Benchmark for NaSmSe2 (R-3m)

### Lattice constant c
| source | value | notes |
|---|---|---|
| PBEsol | 20.39 Å | calculated |
| expt. | 20.8 Å | NaFeO2 type |

### Lattice constant a
| source | value | notes |
|---|---|---|
| PBEsol | 4.205 Å | calculated |
| expt. | 4.202 Å | NaFeO2 type |